When Al3BC in P3m1 is calculated with r²SCAN, the attenuation length at a wavelength of 30.4 nm from time-dependent DFT is 94.0 nm, the attenuation length at a wavelength of 58.4 nm from time-dependent DFT is 33.8 nm, the 30.4 nm reflectivity calculated with time-dependent DFT is 0.37 % and the 58.4 nm reflectivity calculated with time-dependent DFT is 8.6 %. When Li8TaO6 in P-1 is calculated with r²SCAN, the attenuation length at a wavelength of 30.4 nm from time-dependent DFT is 18.7 nm, the attenuation length at a wavelength of 58.4 nm from time-dependent DFT is 12.9 nm, the 30.4 nm reflectivity calculated with time-dependent DFT is 0.59 % and the 58.4 nm reflectivity calculated with time-dependent DFT is 4.6 %. When Na2Sr2N in No. 164 is calculated with r²SCAN, the attenuation length at a wavelength of 30.4 nm from time-dependent DFT is 38.2 nm, the attenuation length at a wavelength of 58.4 nm from time-dependent DFT is 31.9 nm, the 30.4 nm reflectivity calculated with time-dependent DFT is 0.27 % and the 58.4 nm reflectivity calculated with time-dependent DFT is 0.60 %. When WRuB4 in No. 187 is calculated with r²SCAN, the attenuation length at a wavelength of 30.4 nm from time-dependent DFT is 25.9 nm, the attenuation length at a wavelength of 58.4 nm from time-dependent DFT is 5.7 nm, the 30.4 nm reflectivity calculated with time-dependent DFT is 0.76 % and the 58.4 nm reflectivity calculated with time-dependent DFT is 45.3 %. When LaTiS3 in No. 62 is calculated with r²SCAN, the attenuation length at a wavelength of 30.4 nm from time-dependent DFT is 31.6 nm, the attenuation length at a wavelength of 58.4 nm from time-dependent DFT is 9.6 nm, the 30.4 nm reflectivity calculated with time-dependent DFT is 0.35 % and the 58.4 nm reflectivity calculated with time-dependent DFT is 13.3 %. We ran r²SCAN on ReRuOs in No. 11 and found that its attenuation length at a wavelength of 30.4 nm from time-dependent DFT is 24.2 nm, its attenuation length at a wavelength of 58.4 nm from time-dependent DFT is 3.7 nm, its 30.4 nm reflectivity calculated with time-dependent DFT is 0.86 % and its 58.4 nm reflectivity calculated with time-dependent DFT is 42.4 %. When Sc2RuZn3 in No. 166 is calculated with r²SCAN, the attenuation length at a wavelength of 30.4 nm from time-dependent DFT is 8.7 nm, the attenuation length at a wavelength of 58.4 nm from time-dependent DFT is 17.2 nm, the 30.4 nm reflectivity calculated with time-dependent DFT is 2.46 % and the 58.4 nm reflectivity calculated with time-dependent DFT is 3 %. When LaS (lanthanum monosulfide) in No. 194 is calculated with r²SCAN, the attenuation length at a wavelength of 30.4 nm from time-dependent DFT is 45.2 nm, the attenuation length at a wavelength of 58.4 nm from time-dependent DFT is 10.0 nm, the 30.4 nm reflectivity calculated with time-dependent DFT is 0.95 % and the 58.4 nm reflectivity calculated with time-dependent DFT is 5.9 %. When fluorite-type CoSi2 in Fm-3m is calculated with r²SCAN, the attenuation length at a wavelength of 30.4 nm from time-dependent DFT is 45.0 nm, the attenuation length at a wavelength of 58.4 nm from time-dependent DFT is 14.7 nm, the 30.4 nm reflectivity calculated with time-dependent DFT is 0.47 % and the 58.4 nm reflectivity calculated with time-dependent DFT is 20.4 %. We ran r²SCAN on W6OsPt in No. 200 and found that its attenuation length at a wavelength of 30.4 nm from time-dependent DFT is 15.1 nm, its attenuation length at a wavelength of 58.4 nm from time-dependent DFT is 4.5 nm, its 30.4 nm reflectivity calculated with time-dependent DFT is 0.66 % and its 58.4 nm reflectivity calculated with time-dependent DFT is 36.2 %. When Li11Nb12O36 in No. 1 is calculated with r²SCAN, the attenuation length at a wavelength of 30.4 nm from time-dependent DFT is 12.1 nm, the attenuation length at a wavelength of 58.4 nm from time-dependent DFT is 8.5 nm, the 30.4 nm reflectivity calculated with time-dependent DFT is 1.22 % and the 58.4 nm reflectivity calculated with time-dependent DFT is 7.6 %. We ran r²SCAN on wurtzite beryllium sulfide and found that its attenuation length at a wavelength of 30.4 nm from time-dependent DFT is 275.8 nm, its attenuation length at a wavelength of 58.4 nm from time-dependent DFT is 12.7 nm, its 30.4 nm reflectivity calculated with time-dependent DFT is 0.37 %, its 58.4 nm reflectivity calculated with time-dependent DFT is 19.6 % and its ratio of the absorption depth at 30.4 nm to that at 58.4 nm is 21.8. We ran r²SCAN on NiAs-type aluminum phosphide in No. 194 and found that its attenuation length at a wavelength of 30.4 nm from time-dependent DFT is 320.5 nm, its attenuation length at a wavelength of 58.4 nm from time-dependent DFT is 61.5 nm, its 30.4 nm reflectivity calculated with time-dependent DFT is 0.27 % and its 58.4 nm reflectivity calculated with time-dependent DFT is 11.8 %. We ran r²SCAN on Re2IrB6 in No. 59 and found that its attenuation length at a wavelength of 30.4 nm from time-dependent DFT is 28.8 nm, its attenuation length at a wavelength of 58.4 nm from time-dependent DFT is 5.4 nm, its 30.4 nm reflectivity calculated with time-dependent DFT is 1.16 % and its 58.4 nm reflectivity calculated with time-dependent DFT is 39.3 %. We ran r²SCAN on V12Al3C8 in No. 193 and found that its attenuation length at a wavelength of 30.4 nm from time-dependent DFT is 21.8 nm, its attenuation length at a wavelength of 58.4 nm from time-dependent DFT is 8.4 nm, its 30.4 nm reflectivity calculated with time-dependent DFT is 0.32 % and its 58.4 nm reflectivity calculated with time-dependent DFT is 15.0 %. We ran r²SCAN on VS (vanadium monosulfide) in No. 194 and found that its attenuation length at a wavelength of 30.4 nm from time-dependent DFT is 40.2 nm, its attenuation length at a wavelength of 58.4 nm from time-dependent DFT is 9.6 nm, its 30.4 nm reflectivity calculated with time-dependent DFT is 0.17 % and its 58.4 nm reflectivity calculated with time-dependent DFT is 25.5 %.